When an O atom (neighbours Ga at 1.85 Å (which has 5 O), Ga at 1.93 Å (5 O), In at 2.11 Å (5 O)) in amorphous In-Ga-Zn-O (In:Ga:Zn = 1:4:1) (defect-free, melt-quenched sample 7, broadened by 1 eV, energy scale aligned to the experimental peak of ZnO) is calculated with r2SCAN with a full core hole (remark: not checked against measurements; a learned potential made the glass), the maximum cross-section σ_max of the 1st of 3 O K-edge absorption peaks is 1.13 Mb, the σ_peak (O K-edge, 2nd of 3 peaks) is 0.97 Mb and the absolute height of the 3rd of 3 oxygen K-edge absorption peaks is 0.42 Mb. We ran r2SCAN with a full core hole on an O atom (neighbours Ga at 1.85 Å (which has 5 O), Zn at 2.15 Å (4 O), In at 2.23 Å (6 O), In at 2.25 Å (5 O); 2.44 Å from the defect) at an O vacancy (charge +2; the missing O was bonded to 2 In and 1 Ga; nearest metals Ga at 2.3 Å, In at 2.5 Å, Zn at 2.6 Å, In at 2.9 Å and Zn at 3.2 Å) in amorphous InGaZnO4 cooled from the melt at 3 K/ps (1 eV broadening applied, energy calibrant: measured ZnO peak) (remark: not checked against measurements; a learned potential made the glass; includes a lasting rearrangement of the glass) and found that its maximum cross-section σ_max of the 1st of 3 O K-edge absorption peaks is 1.26 Mb, its σ_peak (O K-edge, 2nd of 3 peaks) is 0.57 Mb and its absolute height of the 3rd of 3 oxygen K-edge absorption peaks is 0.44 Mb. When an O atom (neighbours Ga at 1.85 Å (which has 3 O), Zn at 1.93 Å (5 O), In at 2.07 Å (5 O); 2.33 Å from the defect) at an O vacancy (charge 0; the missing O was bonded to 1 In and 2 Ga; nearest metals Ga at 1.1 Å, Ga at 1.7 Å, In at 2.6 Å, In at 3.0 Å and Zn at 3.3 Å) in amorphous In-Ga-Zn oxide (In:Ga:Zn = 2:1:1) (1 eV broadening, energy scale calibrated to ZnO's measured peak) is calculated with LAK with a full core hole on r2SCAN geometries (remark: not checked against measurements; a learned potential made the glass), the maximum cross-section σ_max of the 1st of 5 O K-edge absorption peaks is 0.44 Mb, the σ_peak (O K-edge, 2nd of 5 peaks) is 0.91 Mb, the absolute height of the 3rd of 5 oxygen K-edge absorption peaks is 0.70 Mb, the photoabsorption cross-section σ at O K-edge peak 4 of 5 is 0.79 Mb and the photoabsorption cross-section σ at O K-edge peak 5 of 5 is 0.46 Mb.